Simulation summary

- clinoenstatite (magnesium metasilicate) (P21/c, #14), Ni(Mg) defect, atomic position 4e: 0.25, 0.65, 0.47: HSE06 300 K emission peak width (FWHM) for capture of a CBM electron by the +1 charge state 0.84 eV
- parascandolaite (potassium magnesium fluoride), S(F) defect: r2SCAN with HSE06 band edges (remark: further charges may be stable) PL FWHM (300 K, hole capture, initial charge -1) 0.69 eV
- orthorhombic Br11 Cs1 Nb4 (Pmma, #51), S(Br) defect, on the 4j site with fractional coordinates 0.09, 0.5, 0.22: r2SCAN+rVV10 with HSE06 band edges PL FWHM (300 K, hole capture, initial charge -1) 0.29 eV
- orthorhombic Y2TiO5, Mg(Y) defect, Wyckoff position 4c at (0.12, 0.25, 0.22): r2SCAN with HSE06 band edges 300 K emission peak width (FWHM) for capture of a CBM electron by the 0 charge state 0.68 eV